Calculations on an S atom (in ClOS; bonded to O and Cl, and to O of the surface) of reacted SOCl2 (split into ClOS (on Hf and O) and Cl (on Hf)) on OH-terminated m-HfO$_2$($\bar{1}$11) (terminal OH: 2.3 nm⁻², bridging OH: 2.3 nm⁻²) (adsorbate coverage of 0.76 per nm²) with r²SCAN ΔSCF on r²SCAN+rVV10 geometries (remark: its lab check passed, but had no case like this; other products may be lower; less sure, as electrons probably drifted into a level that the hole pulls down) yield a binding energy E$_b$ of the sulfur 2p3/2 level with respect to the vacuum level of the surface without adsorbates (calibrated to one measured line) of 172.58 eV. With r²SCAN ΔSCF on r²SCAN+rVV10 geometries, we obtain for an S atom (bonded to 3 Ir of the surface) of reacted COS (split into CO (on Ir) and S (on Ir)) on clean Ir(111) surface (adsorbate coverage of 0.98 per nm²) (remark: its lab check passed, but had no case like this; other products may be lower) a S 2p3/2 BE (vs. E$_F$, one-point calibration to experiment) of 161.98 eV. With PBEsol ΔSCF on r²SCAN+rVV10 geometries, we obtain for an S atom (in CH3S; bonded to C, and to 2 Si of the surface) of reacted MeSH (split into CH3S (on Si) and H (on Si)) on bare Pnma-NiSi(010) (shortest cell edge along b) (adsorbate coverage of 0.89 per nm²) (remark: its lab check passed, but had no case like this; the thin slab distorts; the surface is metastable, as it has a lower form; other products may be lower) a S 2p3/2 BE (vs. E$_F$, one-point calibration to experiment) of 162.90 eV. Calculations on an S atom (bonded to H and C, and to Mo of the surface; donating an H bond to O) of intact adsorbed MeSH on 0.5 ML O(3-fold hollow)/Mo(110)-(2×1) (adsorbate coverage of 0.89 per nm²) with r²SCAN ΔSCF on r²SCAN+rVV10 geometries (remark: its lab check passed, but had no case like this; at best metastable, as a reacted form is lower) yield a S 2p3/2 BE (vs. E$_F$, one-point calibration to experiment) of 163.80 eV. Calculations on an S atom (in a molecule with no bond to the surface; bonded to 3 F) of intact adsorbed SF4 on amorphous Al2O3 with 7.2 OH per nm² (coverage 0.90 per nm²) with PBEsol ΔSCF on r²SCAN+rVV10 geometries (remark: its lab check passed, but had no case like this; one small patch, and a learned potential made the glass; the surface is metastable, as it has a lower form; partly dissociated, with a bond stretched by over 18%; at best metastable, as a reacted form is lower; less sure, as electrons probably drifted into a level that the hole pulls down; a charge-transfer final state, so the main line may lie higher) yield a binding energy E$_b$ of the sulfur 2p3/2 level with respect to the vacuum level of the surface without adsorbates (calibrated to one measured line) of 175.95 eV. With HSE06 ΔSCF on r²SCAN+rVV10 geometries, we obtain for a surface S atom (bonded to H and Zn, and to Hf of the adsorbate; 0.3 Å below the adsorbate-free surface's top heavy atom; one of 2 alike) beside the adsorbed product of the step S-H* + HfCl4 → S-HfCl3* + HCl on zinc-blende ZnS(110), with one H2S for each top Zn, a third of them split into SH and H (adsorbate coverage of 0.82 per nm²) (remark: its lab check passed, but had no case like this; the surface is metastable, as it has a lower form; the product may have lower forms) a binding energy E$_b$ of the sulfur 2p3/2 level with respect to the vacuum level of the surface without adsorbates (calibrated to one measured line) of 167.18 eV and a XPS chemical shift of S 2p3/2 from the substrate component of 0.82 eV. With PBEsol ΔSCF on r²SCAN+rVV10 geometries, we obtain for an S atom (bonded to H and C, and to Si of the surface) of intact adsorbed EtSH on bare Si(100) p(2×2) surface with tilted dimers (adsorbate coverage of 0.85 per nm²) (remark: its lab check passed, but had no case like this; at best metastable, as a reacted form is lower) a binding energy E$_b$ of the sulfur 2p3/2 level with respect to the vacuum level of the surface without adsorbates (calibrated to one measured line) of 169.12 eV. With PBEsol ΔSCF on r²SCAN+rVV10 geometries, we obtain for an S atom (in CH3O3S; bonded to 3 O and C) of reacted MeSO3H (split into CH3O3S (on Ru) and H (on O)) on Ru(0001), with a quarter layer of O in hcp hollows (2×2) (coverage 0.99 per nm²) (remark: its lab check passed, but had no case like this; other products may be lower) a S 2p3/2 BE (vs. E$_F$, one-point calibration to experiment) of 168.11 eV. Calculations on an S atom (in C2H5S; bonded to C, and to 2 La of the surface; accepting an H bond from O) of the adsorbed product of the step OH* + EtSH → SEt* + H2O on hydroxylated hexagonal La$_2$O$_3$(0001) (10.0 OH/nm²) (adsorbate coverage of 0.83 per nm²) with PBEsol ΔSCF on r²SCAN+rVV10 geometries (remark: its lab check passed, but had no case like this; one of several forms of this termination; the surface is metastable, as it has a lower form; the product may have lower forms; a little less sure, as it converged slowly) yield a binding energy E$_b$ of the sulfur 2p3/2 level with respect to the vacuum level of the surface without adsorbates (calibrated to one measured line) of 165.16 eV. Calculations on an S atom (in C4H9S; bonded to C, and to Zr of the surface; accepting an H bond from O) of reacted BuSH (split into C4H9S (on Zr) and H (on O)) on monoclinic ZrO$_2$($\bar{1}$11) hydroxylated to 4.5 bridged OH groups/nm² (adsorbate coverage of 0.75 per nm²) with r²SCAN ΔSCF on r²SCAN+rVV10 geometries (remark: its lab check passed, but had no case like this; other products may be lower) yield a binding energy E$_b$ of the sulfur 2p3/2 level with respect to the vacuum level of the surface without adsorbates (calibrated to one measured line) of 165.83 eV. With PBEsol ΔSCF on r²SCAN+rVV10 geometries, we obtain for an S atom (in FS; bonded to F, and to Si and Co of the surface) of reacted SF4 (split into FS (on Co and Si) and 3 × F (on Si)) on bare CoSi2(111), ending in a Si-Co-Si trilayer (coverage 0.91 per nm²) (remark: its lab check passed, but had no case like this; other products may be lower) a S 2p3/2 BE (vs. E$_F$, one-point calibration to experiment) of 163.17 eV. Calculations on an S atom (bonded to H, and to 3 Cu of the surface) of intact adsorbed SH on clean Cu(111) surface (adsorbate coverage of 1.14 per nm²) with RPBE ΔSCF on r²SCAN+rVV10 geometries yield a S 2p3/2 BE (vs. E$_F$, one-point calibration to experiment) of 162.03 eV. Calculations on an S atom (in a molecule with no bond to the surface; bonded to H and C; accepting an H bond from O) of intact adsorbed HexSH on hydroxylated α-cristobalite SiO$_2$(101) (single silanols, 4.9 OH/nm²) (adsorbate coverage of 0.61 per nm²) with HSE06 ΔSCF on r²SCAN+rVV10 geometries (remark: its lab check passed, but had no case like this) yield a binding energy E$_b$ of the sulfur 2p3/2 level with respect to the vacuum level of the surface without adsorbates (calibrated to one measured line) of 168.81 eV. With RPBE ΔSCF on r²SCAN+rVV10 geometries, we obtain for an S atom (bonded to 2 O, and to Ni of the surface) of intact adsorbed SO2 on clean NiAl(110) slab (adsorbate coverage of 1.08 per nm²) (remark: its lab check passed, but had no case like this) a S 2p3/2 BE (vs. E$_F$, one-point calibration to experiment) of 164.47 eV. Calculations on an S atom (bonded to 2 C, and to Ru and Al of the surface) of intact adsorbed thiophene on clean RuAl(110) slab (adsorbate coverage of 1.00 per nm²) with PBEsol ΔSCF on r²SCAN+rVV10 geometries (remark: its lab check passed, but had no case like this; at best metastable, as a reacted form is lower) yield a S 2p3/2 BE (vs. E$_F$, one-point calibration to experiment) of 163.19 eV. With r²SCAN ΔSCF on r²SCAN+rVV10 geometries, we obtain for an S atom (bonded to H and C, and to 2 Rh of the surface) of intact adsorbed BuSH on bare Rh(111) (coverage 1.01 per nm²) (remark: its lab check passed, but had no case like this; at best metastable, as a reacted form is lower) a S 2p3/2 BE (vs. E$_F$, one-point calibration to experiment) of 164.00 eV. Calculations on an S atom (bonded to 2 O and 2 Cl) of gaseous sulfuryl chloride (SO2Cl2) (single molecule in vacuum) with PBEsol ΔSCF on r²SCAN+rVV10 geometries yield a S 2p3/2 BE (vs. E$_{vac}$, one-point calibration to experiment) of 175.60 eV and a S 2p3/2 chemical shift referenced to the sulfur atom bonded to 2 H in the free H$_2$S molecule of 5.40 eV. Calculations on an S atom (in CH3S; bonded to C, and to 3 Co of the surface) of reacted MeSH (split into CH3S (on Co) and H (on Co)) on clean Co(0001) surface (adsorbate coverage of 1.19 per nm²) with PBEsol ΔSCF on r²SCAN+rVV10 geometries (remark: its lab check passed, but had no case like this; other products may be lower) yield a S 2p3/2 BE (vs. E$_F$, one-point calibration to experiment) of 162.42 eV. With PBEsol ΔSCF on r²SCAN+rVV10 geometries, we obtain for an S atom (in C2H5S, which has no bond to the surface; bonded to C) of the adsorbed product of the step OH* + EtSH → SEt* + H2O on hydroxylated MgO(111), with 13.1 bridging OH per nm² (coverage 1.09 per nm²) (remark: its lab check passed, but had no case like this; the product may have lower forms) a binding energy E$_b$ of the sulfur 2p3/2 level with respect to the vacuum level of the surface without adsorbates (calibrated to one measured line) of 164.21 eV. With r²SCAN ΔSCF on r²SCAN+rVV10 geometries, we obtain for an S atom (in SH; bonded to H, and to Zn of the surface; accepting 2 H bonds from O, donating an H bond to O) of reacted H2S (split into SH (on Zn) and H (on O)) on OH-terminated amorphous InGaZnO$_4$ (6.9 OH nm⁻²) (adsorbate coverage of 0.86 per nm²) (remark: its lab check passed, but had no case like this; one small patch, and a learned potential made the glass; the surface is metastable, as it has a lower form; other products may be lower) a binding energy E$_b$ of the sulfur 2p3/2 level with respect to the vacuum level of the surface without adsorbates (calibrated to one measured line) of 166.56 eV. With PBEsol ΔSCF on r²SCAN+rVV10 geometries, we obtain for a surface S atom (bonded to H and Ge; 0.1 Å below the surface's top heavy atom; one of 4 alike) of germanium (100) surface (2×1) whose dimers each carry one hydrogen atom and one SH group, with all the groups on the same side of the row (remark: its lab check passed, but had no case like this) a S 2p3/2 BE (vs. E$_{vac}$, one-point calibration to experiment) of 167.11 eV.